First-principles data

- Ho2MgGeO6 [P21/c]: HSE06 (remark: 4f levels left out) calculated band gap 6.71 eV
- CuLiNaP [Pmn21, No. 31]: DD-r2SCANH with spin-orbit coupling calculated band gap 1.58 eV
- Nb5Bi2Na7O21 [R3, No. 146]: HSE06 calculated band gap 3.41 eV
- TiHgK2Te4 [I-42m, No. 121]: HSE06 calculated band gap 2.03 eV
- Fe8SnSe18 [P21/c]: HSE06 calculated band gap 0.89 eV
- W2Ca5SrO12 [R3, No. 146]: HSE06 calculated band gap 4.83 eV
- copper aluminum dioxide (CuAlO2) [I-4m2, No. 119]: HSE06 calculated band gap 3.02 eV
- SrTl2O2 [R-3m, No. 166]: HSE06 calculated band gap 2.46 eV
- Sr6MgHfB6O18 [R-3, No. 148]: HSE06 calculated band gap 6.80 eV
- Ga2ZnP4H4 [I-4, No. 82]: HSE06 calculated band gap 3.02 eV
- Tl2TiO3 [P21/m]: HSE06 calculated band gap 2.18 eV
- HgNa2SiO4 [Pc, No. 7]: HSEsol calculated band gap 3.15 eV
- Al2Ca4Si2O11 [C2, No. 5]: r2SCAN calculated band gap 5.57 eV
- KRbSeO3 [P-3m1, No. 164]: r2SCAN calculated band gap 4.75 eV
- spinel CdY2Se4: DD-r2SCANH with spin-orbit coupling calculated band gap 1.77 eV
- AuAgSe [C2/m, No. 12]: r2SCANh calculated band gap 0.95 eV